Within r2SCAN shifted to the HSE06 gap, Rb₂KHg₂F₇ (space group I4/mmm) is found to have a photon energy hν at the 1 per micron onset of direct absorption of 4.80 eV, a theoretical absorption onset relative to the band gap of 1.78 eV, a photon energy hν at the 10 per micron onset of direct absorption of 5.17 eV, an α at 589 nm (direct transitions only) of 0.00 per μm and a theoretical maximum power conversion efficiency of a 0.5 μm thick solar cell from direct absorption of 0.0 %.
C₁₆H₁₈N₂O (space group P1̄) was studied in r2SCAN+rVV10 shifted to the HSE06 gap, where its photon energy hν at the 1 per micron onset of direct absorption equals 3.76 eV, its theoretical absorption onset relative to the band gap equals 0.00 eV, its photon energy hν at the 10 per micron onset of direct absorption equals 4.52 eV, its α at 589 nm (direct transitions only) equals 0.00 per μm and its theoretical maximum power conversion efficiency of a 0.5 μm thick solar cell from direct absorption equals 0.3 %.